Crystal	Symmetry	Case	Method	Remark	Result
scheelite HfGeO4	-	(001) slab, 5.3 Å thick layer	HSE06@PBE	-	calculated band gap 5.03 eV
Ba3GaN3	-	(0001)-oriented film, thickness ≈ 8 Å, indices referred to the ordered cell, Al substituted for the outermost Ga	PBE	-	electron affinity 2.24 eV
MgCdSe2	P6_3mc	Br_{Se} defect (next to 1 Cd and 3 Mg), doped with 25% bromine	r2SCAN	doubtful	net spin moment of the cell 0.029 μB; largest spin moment on one atom 0.003 μB
B2 CoFe	Pm-3m	(110) slab, 11.9 Å thick layer	r2SCAN	-	work function 4.94 eV